{"formula": "amorphous In-Ga-Zn oxide (In:Ga:Zn = 3:1:2)", "case": "In atom (neighbours O at 2.05, 2.13 and 2.18 Å; nearest metal Zn at 2.91 Å; 1.82 Å from the defect) with the most spin in its sphere at an O vacancy (charge +1; the missing O was bonded to 1 In, 2 Ga and 1 Zn; nearest metals In at 1.8 Å, Ga at 2.1 Å, Zn at 2.1 Å, Ga at 2.2 Å and In at 3.8 Å)", "xc": "DFT (r2SCAN)", "remark": "not checked against measurements; a learned potential made the glass; it may ionize in a larger cell; this method's Ga and In couplings were 30 to 70% too small in two measured radicals; the isotropic part lacks core polarization; this form is never the stable one in HSE06", "A_iso(¹¹⁵In) [MHz]": 5166, "¹¹⁵In A-tensor principal value (smallest by absolute value) [MHz]": 5087, "second-strongest principal hyperfine coupling to the indium-115 nucleus [MHz]": 5089, "principal ¹¹⁵In hyperfine coupling constant of greatest magnitude [MHz]": 5323}
{"formula": "In-Ga-Zn oxide (amorphous, 4:2:3 metal atomic ratio)", "case": "In atom (neighbours O at 2.12, 2.12, 2.15, 2.17 and 2.24 Å; nearest metal In at 2.98 Å; 2.57 Å from the defect) at an O vacancy (charge +1; the missing O was bonded to 3 In and 1 Zn; nearest metals Zn at 2.0 Å, In at 2.1 Å, In at 2.6 Å, In at 3.1 Å and Zn at 3.6 Å)", "xc": "LAK on r²SCAN geometries", "remark": "not checked against measurements; a learned potential made the glass; it may ionize in a larger cell; the isotropic part lacks core polarization; this form is never the stable one in HSE06", "A_iso(¹¹⁵In) [MHz]": 211, "¹¹⁵In A-tensor principal value (smallest by absolute value) [MHz]": 205, "second-strongest principal hyperfine coupling to the indium-115 nucleus [MHz]": 205, "principal ¹¹⁵In hyperfine coupling constant of greatest magnitude [MHz]": 224}